Computed values

compound, system, method, remark, result
bilayer of GaSe-type GaInS2 (S-In-Ga-S from the bottom) on PtSe2 in AbC AccA stacking, "stacking sequence read from the bottom up, capital letters denote anions, lattice-matched by strain", r²SCAN+rVV10, not checked against measurements, interlayer spacing between the facing atomic planes 3.066 Å; electrostatic potential step (vacuum above minus below) 497.0 mV; interlayer shear mode of rigid layers 15.0 cm-1; interlayer breathing mode of rigid layers 25.5 cm-1; electron transfer from the lower layer to the upper -2.45 ×10¹² cm⁻²
bilayer of GaSe-type GaInS2 (S-Ga-In-S from the bottom) on GaSe in AbbA BccB stacking, "stacking sequence read from the bottom up, capital letters denote anions, lattice-matched by strain", optB86b-vdW, not checked against measurements; sensitive to the choice of valence shells, interlayer spacing between the facing atomic planes 3.126 Å
bilayer of GaSe-type Ga2SSe (S-Ga-Ga-Se from the bottom) on GaS in AbbA BccB stacking, "stacking sequence read from the bottom up, capital letters denote anions, lattice-matched by strain", LDA, not checked against measurements, interlayer spacing between the facing atomic planes 2.995 Å; electrostatic potential step (vacuum above minus below) 190.3 mV; interlayer shear mode of rigid layers 16.6 cm-1; interlayer breathing mode of rigid layers 28.6 cm-1